DFT results

When Rh3 Y4 (I-43d, #220) is calculated with r2SCAN, the volume is 22.5 Å³ per atom.

When Nb1 O6 Ta2 Y1 (Ama2, #40) is calculated with r2SCAN, the bulk modulus is 177 GPa.